Calculated properties

ωB97M-V//ωB97X-D3(BJ) predicts that the gas-phase ligand-exchange reaction WF<sub>6</sub> + In(CH<sub>3</sub>)<sub>3</sub> → W(CH<sub>3</sub>)F<sub>5</sub> + In(CH<sub>3</sub>)<sub>2</sub>F (remark: not checked against measurements) has a 298 K reaction enthalpy of 52.4 kJ mol⁻¹, a reaction free energy ΔG at 100 °C and 1 bar of 44.8 kJ mol⁻¹, a reaction free energy ΔG at 200 °C and 1 bar of 42.7 kJ mol⁻¹, a reaction free energy ΔG at 300 °C and 1 bar of 40.7 kJ mol⁻¹ and a reaction free energy ΔG at 400 °C and 1 bar of 38.7 kJ mol⁻¹. DD-r²SCAN predicts that W<sub>Al</sub> in α-Al<sub>2</sub>O<sub>3</sub> (net magnetization 1 μB (q = +2), 2 μB (q = +1)) (remark: a lower state was found; such values missed their lab check) has a structural relaxation energy of the q = +2 state from the atomic positions of the q = +1 state of 1.25 eV, a Huang–Rhys factor in charge state +2, starting from the geometry of charge state +1 of 15, a ħΩ (charge +2, +2/+1 configuration coordinate) of 77 meV, a structural relaxation energy of the q = +1 state from the atomic positions of the q = +2 state of 1.29 eV, a Huang–Rhys factor in charge state +1, starting from the geometry of charge state +2 of 16 and a ħΩ (charge +1, +2/+1 configuration coordinate) of 75 meV. PBEsol ΔSCF on r²SCAN+rVV10 geometries gives a C atom (in C2H8N, which has no bond to the surface; bonded to 3 H and N; one of 2 alike) of reacted HNMe2 (turned into C2H8N (with H from the slab, with no bond to the surface)) on AlN(0001) with 75% OH and 25% H<sub>2</sub>O on the top-layer Al sites (coverage = 1.00/nm2) (remark: not checked against measurements; the slab has an unscreened polarization field; the surface is metastable, as it has a lower form; other products may be lower) a C 1s CLS referenced to C bonded to 3 H and N in free HNMe2 molecule of 0.19 eV. r²SCAN+rVV10 on r²SCAN geometries predicts that (111) cleavage with B occupying interstitial sites on the fracture plane in CoSi<sub>2</sub> in Fm-3m (fluorite-type structure, 2.05 B per nm² (1 per 4 primitive surface cells), charge-neutral cell, cleaved between atomic planes 1.53 Å apart, Si-terminated on both sides) (remark: not checked against measurements; may depend on the slab's thickness) has an E<sub>seg</sub> per B atom (bulk → relaxed cleavage surface, negative values weaken cohesion) of -1.45 eV, a relative shift of the relaxed separation work from the pure-crystal value of -12.4 % and a relaxed cleavage energy (sum over both faces) of 3.37 J/m2.